Simulation summary

[r2SCAN shifted to the HSE06 gap] Rb3AuSi4 (space group Pmmn): refractive index at long wavelengths = 2.91, electronic permittivity = 8.45, refractive index at 589 nm = 3.14, birefringence at long wavelengths = 0.968, birefringence at 589 nm = 1.037, onset of direct absorption at 1 per μm = 1.56 eV
[r2SCAN meta-GGA] SrIn2Sn (space group P21/m): unscreened plasma energy of free electrons = 2.75 eV, least unscreened plasma energy over polarisations = 1.82 eV, lowest plasmon = 11.14 eV, sunlight absorbed by an opaque piece = 42 %, daylight through a 10 nm film = 18 %, width of hyperbolic range = 0.00 eV
[r2SCAN+rVV10] BaAlSbSe4 (space group P21/m): volume = 29.5 Å³ per atom
[r2SCAN meta-GGA] LaPd2Sn2 (space group P4/nmm): interband ε2 (3 eV) = 9.1, interband ε2 (5 eV) = 7.4
[r2SCAN meta-GGA] Y4Au9Al13 (space group P-6m2): bulk modulus = 116 GPa
[r2SCAN meta-GGA] Mg5Ga2Al (space group P63/mmc): reflectance (450 nm) = 77 %, reflectance (550 nm) = 77 %, reflectance (633 nm) = 72 %, reflectance (650 nm) = 70 %
[r2SCAN meta-GGA] Sc5Al2Te2 (space group Cmce): magnetisation = 0.096 T, spin polarisation at Fermi level = 25 %
[r2SCAN meta-GGA] TlGdW2O8 (space group P-3m1): computed least direct gap = 4.84 eV, computed band gap with spin-orbit coupling = 4.70 eV
[r2SCAN meta-GGA] Mg4Pd5Cu (space group P4/mmm): states at the Fermi level per eV per atom of its element (Pd 4d) = 0.15, states at the Fermi level per eV per atom of its element (Cu 3d) = 0.10
[r2SCAN meta-GGA] Na2Ca3PuS6 (space group C2/m): site moments (Pu) = 4.01 μB
[HSE06 hybrid DFT] ordered NaGa0.5Al0.5S2 (space group I-4): computed least direct gap = 4.28 eV, computed band gap with spin-orbit coupling = 4.28 eV
[r2SCAN meta-GGA] Pt2Au3 (space group R-3m): computed band gap = 0.00 eV